Calculated properties

Sr₂CaIrSe₆ (No. 14) by DFT (r2SCAN) → density of electronic states g(E) within roughly 0.4 eV on either side of the Fermi level 0.436 states/eV per atom
RhSn₂ (No. 64), -1% uniaxial strain parallel to [100] by hybrid DFT (HSE06) (remark: doubtful: the average over energy may be far from the value at the Fermi level itself, and can even change the other way) → density of electronic states g(E) within roughly 0.4 eV on either side of the Fermi level 0.292 states/eV per atom
Hf₄NiPd₇Sn₄ (No. 215) by MGGAC → density of electronic states g(E) within roughly 0.4 eV on either side of the Fermi level 0.381 states/eV per atom
MoNi₉Bi₂ (No. 123) by v2-sregTM → density of electronic states g(E) within roughly 0.4 eV on either side of the Fermi level 0.901 states/eV per atom
NiCu₁₀Al₃ (No. 156), P = 16 GPa by WC (remark: doubtful) → density of electronic states g(E) within roughly 0.4 eV on either side of the Fermi level 0.384 states/eV per atom
SbI₅ (No. 2), P = 6 GPa by r2SCAN+D3(BJ) → density of electronic states g(E) within roughly 0.4 eV on either side of the Fermi level 0.600 states/eV per atom
ThCr2Si2-type NpCo₂Si₂ by PBEsol+SOC → density of electronic states g(E) within roughly 0.4 eV on either side of the Fermi level 1.456 states/eV per atom, highest spin moment of any atom 2.862 μB, highest atom-resolved orbital moment m_L in absolute value 2.859 μB
SrCu₅Te₆ (No. 12) by AM05 → density of electronic states g(E) within roughly 0.4 eV on either side of the Fermi level 0.412 states/eV per atom
Mg₄La₂AuAg (No. 38), +2.4% (010) biaxial strain by DFT (PBEsol) → density of electronic states g(E) within roughly 0.4 eV on either side of the Fermi level 0.682 states/eV per atom, strain energy 4.202 meV/atom, mean biaxial stress (tension positive) 1.147 GPa
VPtS₃Se (No. 156), ↑↓↑↓ spin stacking of (0001) planes by TM → density of electronic states g(E) within roughly 0.4 eV on either side of the Fermi level 0.379 states/eV per atom, highest spin moment of any atom 1.175 μB
In₄Ga₃P₅Sb₂ (No. 160) by DFT (r2SCAN) → density of electronic states g(E) within roughly 0.4 eV on either side of the Fermi level 0.357 states/eV per atom
Zn2CrS4 (Aem2) by BEEF-vdW → density of electronic states g(E) within roughly 0.4 eV on either side of the Fermi level 0.300 states/eV per atom, spin polarization P close to the Fermi level 97.59 %, highest spin moment of any atom 2.106 μB